Relaxed structures from a DFT study of an O vacancy holding one H in amorphous In-Ga-Sn-Zn oxide (In:Ga:Sn:Zn = 2:1:1:2)

They can include metastable forms and reference structures, such as a clean host or a free molecule. Learned potentials proposed many of the starting structures, and made any amorphous part.

A periodic cell (Ga10HIn20O84Sn10Zn20, charge +1), relaxed in r2SCAN:
145
Lattice="12.0614 0 0 0 12.0614 0 0 0 12.0614" pbc="T T T"
O 10.22 9.577 0.028
O 5.115 10.646 0.048
In 5.392 1.758 0.181
O 7.226 2.677 0.169
O 1.784 2.872 0.222
Sn 0.142 10.21 0.191
O 0.543 8.163 0.259
O 3.507 0.695 0.496
O 3.031 5.565 0.62
Ga 2.182 7.323 0.596
O 10.808 2.836 0.816
O 3.592 8.382 0.942
O 6.605 7.976 1.042
Zn 6.722 10.156 0.965
In 1.132 4.639 1.079
Zn 11.466 1.111 1.43
O 6.516 5.1 1.395
O 6.116 0.362 1.748
O 4.528 3.003 1.714
Zn 8.227 0.321 1.772
Zn 4.287 11.257 1.79
Sn 2.733 2.073 1.884
Zn 4.58 4.919 1.879
O 9.87 7.407 1.906
Ga 4.997 8.047 2.001
Zn 9.663 9.369 2.047
In 7.911 6.549 2.085
Ga 10.27 3.871 2.167
O 11.91 9.996 2.208
O 11.621 5.111 2.312
O 8.015 10.376 2.281
O 1.093 1.042 2.516
O 1.64 7.227 2.554
Zn 7.133 3.662 2.732
O 8.8 4.734 2.708
O 10.064 0.486 2.751
O 2.023 3.76 2.837
O 5.234 9.656 2.855
O 4.456 6.587 3.038
O 2.478 10.362 3.119
O 3.689 0.682 3.197
O 7.801 1.819 3.267
Ga 1.209 8.994 3.257
In 11.216 6.692 3.503
Zn 10.849 11.02 3.587
In 5.825 0.897 3.733
O 10.67 3.032 3.79
O 7.263 7.331 3.905
Sn 1.915 0.022 4.092
Ga 9.462 1.629 4.138
Ga 2.478 6.569 4.197
O 9.527 9.665 4.175
O 6.102 4.43 4.27
In 7.359 9.542 4.255
In 0.676 3.53 4.42
O 11.963 8.348 4.39
In 4.071 9.823 4.653
O 0.9 5.683 4.803
Sn 5.599 6.349 4.764
O 2.503 8.338 4.874
O 0.206 11.342 4.877
O 5.92 11.121 4.951
O 1.75 1.808 5.073
H 5.373 1.928 5.11
O 10.02 6.094 5.237
Zn 9.735 4.181 5.279
O 3.694 5.793 5.426
O 5.395 8.327 5.404
Zn 10.627 9.021 5.586
O 2.978 11.324 5.737
O 10.204 1.06 5.757
O 8.414 2.911 5.755
O 11.519 3.849 6.141
In 6.437 3.517 6.17
Zn 8.498 6.869 6.239
O 7.972 8.818 6.388
Ga 11.543 12.033 6.411
O 6.62 5.89 6.49
O 8.152 11.669 6.486
In 3.091 1.914 6.579
In 11.795 6.006 6.651
Zn 2.091 8.308 6.761
Zn 6.092 11.924 6.759
O 10.624 10.523 7.041
O 4.504 3.412 7.121
O 10.984 7.903 7.135
Sn 8.753 1.374 7.244
O 6.739 1.613 7.365
O 1.818 3.364 7.392
In 3.098 5.053 7.355
In 5.951 8.717 7.367
Ga 8.67 10.229 7.431
O 1.613 6.596 7.649
O 3.836 8.997 7.629
O 4.25 0.658 7.699
O 0.237 0.924 7.762
Sn 11.955 2.973 7.941
O 1.267 9.74 7.873
In 2.996 10.982 7.884
O 8.711 5.951 8.072
O 9.926 2.649 8.205
O 6.426 10.574 8.231
O 6.848 3.806 8.545
O 11.479 4.961 8.546
Sn 11.488 9.322 8.538
Sn 6.571 5.735 8.582
O 4.488 6.038 8.627
Zn 9.421 4.395 8.846
O 6.983 7.667 8.831
In 5.339 2.236 8.891
O 9.311 9.432 9.009
O 8.937 0.325 9.247
Zn 9.315 7.386 9.22
Zn 3.709 7.84 9.186
In 0.817 6.155 9.726
O 2.238 4.537 9.778
O 11.341 7.699 9.801
O 3.817 11.067 9.824
O 2.08 1.053 9.869
Zn 0.085 0.6 9.981
O 0.077 2.648 9.977
O 11.416 10.761 9.988
Sn 5.817 10.843 10.156
O 5.115 8.767 10.25
O 6.177 0.818 10.356
Ga 2.071 2.815 10.449
O 4.271 3.01 10.582
O 2.572 7.156 10.602
Sn 9.367 10.819 10.635
In 8.366 1.765 10.743
O 9.059 3.815 10.667
In 3.988 5.23 10.718
O 6.129 5.711 10.692
In 6.86 7.811 11
O 7.504 10.011 11.028
O 8.793 6.927 11.118
Ga 2.744 11.97 11.092
Zn 10.971 3.711 11.152
Zn 3.67 9.382 11.403
O 11.911 5.461 11.571
O 2.017 10.375 11.606
Zn 7.375 4.531 11.701
In 10.704 7.298 11.93
O 0.01 0.125 11.983
O 9.007 0.217 11.994

A periodic cell (Ga10HIn20O84Sn10Zn20, charge +1), relaxed in HSE06:
145
Lattice="12.0614 0 0 0 12.0614 0 0 0 12.0614" pbc="T T T"
O 10.231 9.571 0.001
O 5.16 10.676 0.049
In 5.401 1.792 0.18
O 7.256 2.647 0.211
Sn 0.134 10.218 0.184
O 1.726 2.878 0.281
O 0.553 8.18 0.26
O 3.52 0.732 0.49
Ga 2.204 7.321 0.532
O 3.049 5.556 0.607
O 10.729 2.825 0.818
O 3.605 8.367 0.915
Zn 6.776 10.115 0.917
O 6.613 7.973 1.018
In 1.163 4.68 1.12
Zn 11.482 1.129 1.425
O 6.548 5.094 1.398
O 4.507 3.014 1.714
Zn 8.226 0.318 1.78
O 6.123 0.399 1.769
Zn 4.362 11.304 1.785
Sn 2.738 2.073 1.904
Zn 4.604 4.928 1.88
O 9.862 7.402 1.897
Ga 5.005 8.06 1.981
In 7.906 6.556 2.084
Zn 9.695 9.369 2.052
Ga 10.273 3.868 2.184
O 11.888 9.995 2.188
O 11.624 5.105 2.314
O 8.024 10.357 2.276
O 1.114 1.03 2.53
O 1.679 7.21 2.529
O 10.071 0.493 2.748
O 8.828 4.765 2.739
Zn 7.167 3.679 2.768
O 5.215 9.667 2.836
O 2.016 3.745 2.858
O 4.507 6.599 3.017
O 2.446 10.349 3.138
O 3.695 0.677 3.203
Ga 1.203 8.967 3.203
O 7.815 1.825 3.286
In 11.153 6.656 3.507
Zn 10.875 11.043 3.587
In 5.84 0.898 3.749
O 10.682 3.026 3.8
O 7.26 7.358 3.887
Sn 1.941 0.013 4.107
Ga 9.471 1.624 4.131
Ga 2.445 6.573 4.199
In 7.379 9.552 4.238
O 9.546 9.697 4.192
O 6.125 4.459 4.294
O 11.96 8.308 4.316
In 0.686 3.515 4.436
In 4.061 9.801 4.619
Sn 5.601 6.374 4.75
O 0.89 5.668 4.808
O 2.493 8.323 4.881
O 5.96 11.12 4.929
O 0.222 11.372 4.887
O 1.762 1.796 5.096
H 5.401 1.939 5.101
Zn 9.736 4.164 5.287
O 10.016 6.088 5.257
O 3.697 5.799 5.389
O 5.391 8.343 5.389
Zn 10.707 9.027 5.553
O 3.01 11.282 5.734
O 10.165 1.033 5.756
O 8.398 2.912 5.773
O 11.521 3.846 6.137
In 6.428 3.525 6.175
Zn 8.482 6.864 6.249
Ga 11.546 0.001 6.408
O 7.98 8.82 6.373
O 6.591 5.948 6.488
O 8.153 11.652 6.568
In 3.027 1.924 6.658
In 11.803 5.997 6.652
Zn 2.111 8.288 6.778
Zn 6.096 11.916 6.75
O 10.683 10.516 7.029
O 4.485 3.401 7.105
O 11.049 7.915 7.111
Sn 8.734 1.374 7.248
In 3.113 5.058 7.301
In 5.959 8.734 7.338
O 6.727 1.605 7.364
O 1.788 3.403 7.422
Ga 8.78 10.187 7.365
O 1.621 6.559 7.646
O 4.2 0.675 7.728
O 3.845 8.936 7.651
O 0.211 0.968 7.76
Sn 11.918 3.002 7.942
O 1.3 9.739 7.889
In 3.07 10.925 7.878
O 8.692 5.979 8.084
O 9.905 2.663 8.159
O 6.264 10.589 8.219
O 6.855 3.839 8.451
O 11.468 4.967 8.54
Sn 11.532 9.305 8.534
Sn 6.543 5.752 8.569
O 4.46 5.979 8.649
Zn 9.316 4.365 8.815
O 6.923 7.675 8.816
In 5.36 2.237 8.887
O 9.338 9.425 8.978
Zn 9.35 7.38 9.232
Zn 3.75 7.803 9.233
O 8.986 0.348 9.272
In 0.821 6.123 9.724
O 11.373 7.691 9.786
O 3.796 11.087 9.849
O 2.026 1.096 9.92
O 2.205 4.48 9.868
Zn 0.037 0.574 9.951
O 12.021 2.648 9.985
O 11.417 10.736 9.971
Sn 5.804 10.852 10.155
O 5.105 8.778 10.291
O 6.195 0.808 10.351
Ga 1.819 2.818 10.508
O 4.485 3.059 10.611
O 9.007 3.788 10.641
O 2.544 7.122 10.596
Sn 9.37 10.803 10.611
In 3.995 5.15 10.716
O 6.145 5.715 10.669
In 8.363 1.728 10.785
In 6.862 7.803 10.977
O 7.507 9.998 10.972
O 8.814 6.967 11.111
Ga 2.732 12.007 11.102
Zn 10.893 3.763 11.188
Zn 3.682 9.449 11.44
O 11.909 5.467 11.589
O 2.012 10.421 11.649
Zn 7.336 4.491 11.692
In 10.72 7.317 11.924
O 12.018 0.117 11.967
O 8.98 0.16 11.993

A periodic cell (Ga10In20O85Sn10Zn20), relaxed in r2SCAN:
145
Lattice="12.0614 0 0 0 12.0614 0 0 0 12.0614" pbc="T T T"
O 10.21 9.564 0.043
O 4.991 10.545 0.024
In 5.382 1.688 0.177
O 7.201 2.687 0.201
O 1.861 2.813 0.195
Sn 0.132 10.177 0.222
O 0.53 8.122 0.267
O 3.502 0.631 0.491
O 2.923 5.55 0.645
Ga 2.118 7.287 0.768
O 11.137 2.922 0.895
O 3.582 8.318 0.918
In 1.051 4.506 1.046
O 6.599 7.975 1.045
Zn 6.588 10.27 1.052
O 6.413 5.097 1.304
Zn 11.498 1.091 1.458
O 6.229 0.273 1.595
O 4.552 2.937 1.736
Zn 3.92 10.992 1.715
Zn 8.29 0.294 1.757
Sn 2.751 2.015 1.875
Zn 4.541 4.872 1.914
O 9.837 7.376 1.909
In 7.86 6.484 2.02
Ga 4.995 7.995 1.987
Zn 9.62 9.333 2.038
Ga 10.317 3.892 2.175
O 11.879 9.949 2.241
O 11.629 5.172 2.325
O 7.993 10.345 2.3
O 1.115 0.991 2.53
Zn 7.086 3.54 2.463
O 8.74 4.634 2.483
O 1.605 7.258 2.634
O 10.074 0.515 2.768
O 2.02 3.708 2.808
O 5.145 9.624 2.826
O 3.698 0.561 3.118
O 4.411 6.571 3.062
O 2.45 10.331 3.109
O 7.744 1.758 3.254
Ga 1.171 8.999 3.352
In 11.203 6.725 3.523
In 5.821 0.662 3.587
Zn 10.837 11.029 3.6
O 10.671 3.05 3.8
O 7.256 7.287 3.869
Sn 1.943 0.006 4.12
O 6.112 4.423 4.098
Ga 9.41 1.665 4.163
Ga 2.514 6.557 4.23
O 9.547 9.643 4.166
In 7.406 9.473 4.279
In 0.727 3.499 4.427
O 11.955 8.33 4.504
In 4.122 9.761 4.7
O 0.936 5.665 4.815
Sn 5.63 6.277 4.765
O 2.514 8.334 4.899
O 5.97 10.99 4.946
O 0.231 11.3 4.882
O 1.831 1.792 5.074
O 5.268 1.688 5.261
O 10.029 6.062 5.256
Zn 9.809 4.15 5.352
O 3.719 5.72 5.427
O 5.412 8.215 5.454
Zn 10.548 9.014 5.645
O 10.24 1.023 5.739
O 8.475 2.85 5.668
O 3.02 11.296 5.722
In 6.415 3.345 5.887
O 11.605 3.824 6.146
Zn 8.512 6.809 6.316
In 3.437 1.973 6.353
O 7.999 8.804 6.407
Ga 11.553 11.984 6.42
O 6.694 5.69 6.473
O 8.108 11.732 6.483
In 11.84 6.012 6.649
Zn 6.069 0.074 6.68
Zn 2.069 8.358 6.778
O 10.568 10.521 7.06
O 4.69 3.527 7.239
O 10.934 7.868 7.174
Sn 8.83 1.378 7.263
O 1.966 3.268 7.346
In 3.121 5.022 7.381
In 5.956 8.718 7.401
O 6.885 1.804 7.507
Ga 8.527 10.287 7.508
O 1.647 6.617 7.644
O 3.836 9.079 7.57
O 4.318 0.676 7.741
O 0.246 0.865 7.777
Sn 0.026 2.93 7.92
O 1.229 9.776 7.868
In 2.96 11.078 7.868
O 8.723 5.838 8.109
O 10.029 2.667 8.158
O 6.513 10.576 8.232
O 11.57 4.94 8.528
Sn 11.445 9.325 8.545
Sn 6.567 5.634 8.581
O 4.523 6.068 8.559
O 7.027 7.587 8.786
In 5.372 2.284 8.939
Zn 9.562 4.375 8.939
O 9.279 9.44 9.036
Zn 3.717 7.833 9.057
O 8.955 0.322 9.243
Zn 9.27 7.372 9.2
O 6.864 3.818 9.302
In 0.844 6.177 9.734
O 2.27 4.543 9.754
O 11.336 7.695 9.81
O 3.777 10.988 9.799
O 2.103 0.986 9.869
Zn 0.114 0.578 9.992
O 0.173 2.623 9.956
O 11.414 10.746 10.012
O 5.144 8.766 10.139
Sn 5.784 10.815 10.155
O 6.162 0.781 10.379
Ga 2.203 2.777 10.428
O 2.626 7.202 10.534
O 4.222 2.986 10.617
In 8.321 1.777 10.719
O 9.186 3.731 10.732
In 3.948 5.319 10.75
O 6 5.87 10.738
Sn 9.358 10.823 10.657
In 6.857 7.848 10.998
Zn 11.063 3.634 11.141
O 8.776 6.927 11.104
O 7.479 10.05 11.069
Ga 2.755 11.895 11.089
Zn 3.603 9.205 11.29
Zn 7.199 4.478 11.507
O 11.917 5.449 11.544
O 2.041 10.332 11.721
In 10.684 7.257 11.927
O 0.016 0.093 12.008
O 9.059 0.263 11.981

A periodic cell (Ga10HIn20O84Sn10Zn20, net moment 1 μB), relaxed in r2SCAN:
145
Lattice="12.0614 0 0 0 12.0614 0 0 0 12.0614" pbc="T T T"
O 5.176 10.56 0.046
O 9.128 0.136 0.071
In 5.403 1.559 0.209
O 1.857 2.943 0.159
O 0.645 8.134 0.201
O 10.311 9.542 0.165
Sn 0.264 10.18 0.24
O 7.194 2.602 0.331
O 2.921 5.875 0.368
O 3.511 0.608 0.652
Zn 4.862 5.226 0.807
O 10.976 2.774 0.888
In 1.26 4.763 0.935
Ga 2.279 7.569 0.882
O 3.898 8.374 0.985
Zn 6.774 10.072 0.961
O 6.742 7.97 1.061
O 6.779 5.039 1.291
Zn 11.563 1.028 1.513
O 4.466 3.344 1.538
Sn 2.742 2.114 1.773
O 5.883 0.245 1.86
Zn 8.499 0.171 1.933
O 10.03 7.332 1.911
Zn 4.333 10.87 1.893
In 8.083 6.466 2.046
Zn 9.588 9.299 2.051
Zn 7.349 3.327 2.25
Ga 10.494 3.863 2.207
Ga 5.269 7.873 2.259
O 0.229 10.076 2.268
O 7.97 10.38 2.338
O 11.866 5.091 2.385
O 1.184 1.174 2.582
O 1.691 7.47 2.645
O 8.895 4.569 2.761
O 10.293 0.415 2.9
O 2.274 3.916 2.872
O 4.351 6.244 2.872
O 7.953 1.574 3.233
O 5.239 9.47 3.153
O 2.802 10.64 3.395
O 3.759 1.44 3.492
Sn 4.263 4.218 3.453
In 11.496 6.847 3.494
Ga 1.461 9.243 3.48
O 7.079 7.454 3.58
Zn 11.078 10.876 3.655
In 5.906 0.854 3.79
O 10.824 3.041 3.84
O 6.046 3.533 3.883
O 9.662 9.583 4
Ga 2.725 6.612 4.086
Sn 2.055 0.343 4.224
Ga 9.624 1.617 4.245
In 7.402 9.558 4.356
In 0.723 3.8 4.475
O 0.052 8.559 4.559
O 1.044 5.936 4.748
Zn 9.394 4.39 4.772
O 2.691 8.304 4.907
O 0.437 11.394 4.906
O 10.105 6.137 4.977
O 3.584 5.174 5.122
In 4.222 9.79 5.14
O 5.959 11.131 5.074
O 1.736 2.113 5.225
Zn 6.57 6.755 5.242
H 5.671 1.512 5.491
O 8.616 2.825 5.573
Zn 10.267 8.826 5.665
O 5.678 8.313 5.829
O 10.361 0.988 5.854
In 6.558 3.201 5.931
O 3.049 11.854 5.941
Zn 1.058 7.62 6.052
O 8.331 8.918 6.246
O 11.706 3.947 6.258
O 6.914 5.248 6.283
Ga 11.688 11.926 6.461
In 3.315 1.901 6.594
O 8.143 11.784 6.628
In 10.856 5.79 6.909
Zn 6.159 11.96 6.918
O 4.739 3.42 7.136
O 11.341 7.846 7.073
O 10.684 10.483 7.061
Sn 8.982 1.369 7.35
In 3.248 5.014 7.28
O 3.865 9.543 7.37
Ga 8.508 10.216 7.524
O 7.089 1.977 7.644
O 1.874 6.625 7.596
O 0.378 0.838 7.819
O 2.126 3.202 7.759
O 4.577 0.72 7.86
Sn 0.108 2.924 7.938
In 5.652 8.534 7.897
O 9.015 5.717 8.099
In 2.897 11.341 8.081
Sn 6.867 5.561 8.249
O 4.838 6.184 8.238
O 1.322 9.845 8.161
O 10.14 2.653 8.263
Zn 2.605 8.352 8.274
O 6.635 10.45 8.3
Sn 11.491 9.344 8.559
O 11.582 4.884 8.699
O 7.227 7.423 8.863
In 5.507 2.311 9.018
O 9.367 9.41 9.034
Zn 9.615 4.28 9.187
Zn 9.263 7.354 9.257
O 9.105 0.312 9.372
O 6.845 4.035 9.497
In 0.861 6.186 9.676
O 2.441 4.703 9.82
O 11.319 7.668 9.773
O 2.181 0.874 9.875
O 3.929 11.006 9.903
Zn 0.199 0.565 10.037
O 0.328 2.624 9.987
O 2.572 7.64 10.116
O 5.291 8.735 10.062
O 11.475 10.704 10.118
In 3.929 6.072 10.241
Sn 5.933 10.808 10.205
Ga 2.344 2.827 10.346
O 6.375 0.753 10.456
O 4.248 2.65 10.636
Sn 9.46 10.769 10.712
In 8.428 1.663 10.91
O 9.222 3.627 10.907
In 6.892 7.718 11.043
O 7.615 9.95 11.091
Zn 11.204 3.564 11.213
O 5.694 5.924 11.194
O 8.825 6.81 11.168
Zn 3.714 9.146 11.187
Ga 2.846 11.872 11.195
Zn 7.322 4.451 11.464
O 11.931 5.445 11.527
O 2.192 10.28 11.791
In 10.77 7.269 11.91
O 0.187 0.109 12.048

A periodic cell (Ga10HIn20O84Sn10Zn20, net moment 1 μB), relaxed in HSE06:
145
Lattice="12.0614 0 0 0 12.0614 0 0 0 12.0614" pbc="T T T"
O 9.103 0.135 0.033
O 5.173 10.551 0.062
In 5.405 1.532 0.198
O 1.902 2.9 0.167
O 0.597 8.161 0.189
O 10.305 9.562 0.152
Sn 0.237 10.202 0.23
O 7.173 2.591 0.323
O 2.849 5.834 0.385
O 3.516 0.607 0.634
Zn 4.858 5.178 0.817
O 11.125 2.889 0.897
In 1.206 4.682 0.908
Ga 2.188 7.517 0.852
O 3.789 8.352 0.88
Zn 6.767 10.033 0.963
O 6.671 7.93 1.1
O 6.803 5.055 1.309
Zn 11.62 1.101 1.49
O 4.478 3.33 1.562
Sn 2.769 2.098 1.791
O 5.863 0.248 1.881
Zn 8.529 0.2 1.909
O 10.027 7.352 1.916
Zn 4.332 10.917 1.92
In 8.061 6.496 2.119
Ga 5.091 7.875 2.116
Zn 9.652 9.31 2.08
Ga 10.527 3.909 2.223
Zn 7.348 3.341 2.261
O 0.221 10.093 2.251
O 8.013 10.399 2.278
O 11.875 5.155 2.367
O 1.231 1.132 2.579
O 1.696 7.507 2.639
O 8.914 4.58 2.748
O 4.334 6.236 2.83
O 10.304 0.523 2.856
O 2.28 3.888 2.868
O 5.199 9.389 3.104
O 7.944 1.581 3.21
O 2.803 10.636 3.432
O 3.776 1.397 3.487
Sn 4.254 4.227 3.456
In 11.478 6.857 3.506
Ga 1.462 9.261 3.469
Zn 11.131 11.017 3.605
O 7.452 7.587 3.727
In 5.916 0.879 3.798
O 10.859 3.076 3.847
O 6.004 3.501 3.905
O 9.714 9.756 4.017
Ga 2.705 6.606 4.055
Sn 2.094 0.35 4.25
Ga 9.607 1.673 4.241
In 7.524 9.659 4.267
In 0.75 3.813 4.504
O 0.059 8.564 4.542
O 1.03 5.942 4.718
Zn 9.421 4.417 4.76
O 2.697 8.272 4.901
O 0.447 11.456 4.906
O 10.108 6.159 5.011
O 5.986 11.049 5.016
O 3.528 5.156 5.087
In 4.336 9.595 5.116
O 1.782 2.146 5.201
H 5.778 1.465 5.511
O 8.618 2.862 5.509
Zn 7.22 7.069 5.53
Zn 10.357 8.947 5.658
O 10.267 0.928 5.839
In 6.602 3.267 5.933
O 5.687 8.18 5.947
Zn 1.058 7.589 6.032
O 3.015 11.933 6.006
O 8.362 8.835 6.21
O 11.727 3.986 6.277
O 6.95 5.313 6.322
Ga 11.675 11.956 6.453
In 3.303 1.915 6.632
O 8.096 11.702 6.7
In 10.845 5.809 6.942
Zn 6.115 11.895 6.875
O 10.74 10.478 7.05
O 4.759 3.415 7.104
O 11.371 7.851 7.074
In 3.268 5.02 7.237
O 3.822 9.507 7.34
Sn 8.972 1.28 7.397
O 7.146 2.041 7.638
O 1.87 6.59 7.586
Ga 8.371 10.097 7.553
O 2.125 3.24 7.744
O 0.338 0.887 7.799
O 4.616 0.71 7.854
Sn 0.103 2.951 7.946
In 5.537 8.453 7.97
O 9.005 5.735 8.122
In 2.926 11.306 8.059
O 10.133 2.628 8.207
O 1.32 9.856 8.23
Sn 6.833 5.547 8.273
O 4.802 6.134 8.296
Zn 2.538 8.329 8.269
O 6.566 10.366 8.313
Sn 11.483 9.346 8.558
O 11.548 4.873 8.715
O 7.183 7.394 8.899
In 5.532 2.287 8.998
O 9.346 9.402 9.014
Zn 9.532 4.212 9.124
Zn 9.243 7.343 9.294
O 9.077 0.312 9.366
O 6.844 4.035 9.518
In 0.829 6.166 9.678
O 11.304 7.675 9.767
O 2.179 0.875 9.857
O 2.387 4.674 9.871
O 3.93 10.996 9.894
Zn 0.192 0.568 10.014
O 0.323 2.622 9.979
O 2.539 7.595 10.109
O 5.261 8.711 10.104
O 11.425 10.713 10.093
Sn 5.918 10.771 10.228
In 3.871 6.018 10.275
Ga 2.349 2.806 10.354
O 6.368 0.715 10.453
O 4.264 2.62 10.605
Sn 9.44 10.76 10.702
In 8.39 1.648 10.898
O 9.214 3.581 10.883
In 6.853 7.678 11.074
Zn 3.624 9.143 11.125
O 7.606 9.925 11.08
Zn 11.177 3.593 11.162
O 5.638 5.905 11.22
O 8.8 6.83 11.197
Ga 2.846 11.882 11.175
Zn 7.329 4.439 11.488
O 11.909 5.467 11.523
O 2.135 10.307 11.729
In 10.748 7.278 11.917
O 0.135 0.112 12.026

A periodic cell (Ga10HIn20O84Sn10Zn20, charge -1), relaxed in r2SCAN:
145
Lattice="12.0614 0 0 0 12.0614 0 0 0 12.0614" pbc="T T T"
O 5.146 10.491 0.023
O 7.235 2.642 0.114
O 2.009 2.788 0.14
O 10.282 9.544 0.108
In 5.421 1.613 0.166
O 0.561 8.126 0.25
Sn 0.221 10.179 0.213
O 2.67 5.698 0.521
O 3.575 0.534 0.627
O 3.761 8.108 0.667
O 11.262 2.983 0.858
Ga 2.101 7.4 0.923
Zn 6.75 10.009 0.926
In 1.075 4.442 0.97
O 6.631 7.906 0.99
O 6.637 5.069 1.163
Zn 11.582 1.124 1.432
O 4.623 2.983 1.637
Zn 8.291 0.206 1.81
O 6.087 0.312 1.824
Sn 2.842 2.07 1.888
O 9.903 7.387 1.92
Zn 4.414 11.136 1.898
Zn 7.471 3.38 1.991
Ga 5.015 7.997 1.984
Zn 9.579 9.313 2.041
Ga 10.467 3.988 2.139
In 7.947 6.472 2.051
O 11.729 5.312 2.244
O 0.071 10.022 2.235
Zn 5.005 4.725 2.299
O 7.957 10.342 2.287
O 1.203 1 2.455
O 8.867 4.645 2.535
O 10.248 0.453 2.738
O 1.703 7.421 2.726
O 2.039 3.731 2.787
O 8.041 1.802 3.009
O 5.191 9.525 2.976
O 4.458 6.569 3.071
O 2.672 10.447 3.297
O 3.714 0.906 3.394
Ga 1.324 9.162 3.42
In 11.378 6.794 3.576
Zn 10.952 10.955 3.565
O 10.81 3.112 3.75
In 5.898 0.984 3.822
O 7.266 7.326 3.834
Ga 9.611 1.673 4.045
O 6.079 4.549 4.015
Sn 1.934 0.112 4.113
O 9.557 9.664 4.054
Ga 2.596 6.592 4.277
In 7.344 9.483 4.324
In 0.775 3.604 4.446
O 12.021 8.501 4.532
O 0.977 5.741 4.81
Sn 5.69 6.363 4.842
O 0.314 11.209 4.888
O 2.555 8.373 4.986
In 4.139 9.816 5.043
O 5.925 11.062 5.044
O 1.411 1.76 5.193
Zn 9.793 4.218 5.207
O 10.079 6.119 5.152
H 4.034 3.06 5.335
O 3.782 5.763 5.46
O 8.543 2.84 5.559
In 6.369 3.155 5.605
O 5.613 8.254 5.636
O 10.322 1.003 5.668
Zn 10.362 9.043 5.654
O 2.961 11.64 5.852
O 11.594 3.849 6.187
In 3.213 1.875 6.314
Zn 8.503 6.798 6.338
Zn 1.152 8.386 6.311
O 8.337 8.793 6.337
O 6.864 5.625 6.41
Ga 11.639 11.987 6.386
O 8.189 11.693 6.511
Zn 6.167 11.961 6.82
In 11.542 5.9 6.879
O 11.355 7.998 7.029
Sn 8.89 1.399 7.122
O 10.663 10.542 7.098
O 6.918 1.793 7.407
In 3.125 5.064 7.403
O 3.913 9.444 7.36
O 2.058 3.227 7.495
O 5.002 3.921 7.613
O 1.614 6.618 7.618
Ga 8.547 10.235 7.565
O 4.437 0.786 7.679
O 0.306 0.826 7.798
O 9.474 5.883 7.817
In 5.75 8.502 7.778
Sn 0.062 2.89 7.938
O 1.349 9.656 7.98
In 2.941 11.244 7.98
O 10.036 2.614 8.17
O 4.504 6.586 8.185
O 6.649 10.445 8.239
Zn 2.883 8.071 8.346
Sn 6.195 5.456 8.398
Sn 11.489 9.332 8.591
O 11.763 4.788 8.672
O 7.23 7.23 8.702
In 5.507 2.234 8.919
Zn 9.228 4.279 8.872
O 9.366 9.353 9.041
Zn 9.313 7.236 9.202
O 9.048 0.203 9.281
O 7.205 3.949 9.255
O 2.515 4.61 9.77
In 0.883 6.154 9.751
O 11.353 7.655 9.784
O 3.932 10.978 9.831
O 2.208 0.849 9.856
Zn 0.223 0.549 10.032
O 0.344 2.564 9.964
O 5.338 8.742 9.995
O 11.493 10.697 10.079
O 2.598 7.47 10.201
Sn 5.936 10.761 10.182
O 6.352 0.707 10.371
Ga 2.398 2.746 10.371
O 4.327 2.65 10.567
O 5.827 5.778 10.58
In 8.455 1.671 10.726
O 9.287 3.615 10.731
Sn 9.44 10.763 10.689
In 3.815 5.834 10.844
In 6.903 7.673 10.918
Zn 11.162 3.646 11.005
O 8.816 6.793 11.104
Zn 3.647 9.106 11.05
O 7.612 9.907 11.064
Ga 2.89 11.841 11.17
Zn 7.228 4.453 11.336
O 11.916 5.443 11.501
O 2.113 10.259 11.644
In 10.725 7.225 11.944
O 0.078 0.092 12
O 9.07 0.172 12.047
